Computed values

crystal	symmetry	theory	formation energy from the elements [eV atom⁻¹]
Sn2TiO4	No. 164	BEEF-vdW	-1.88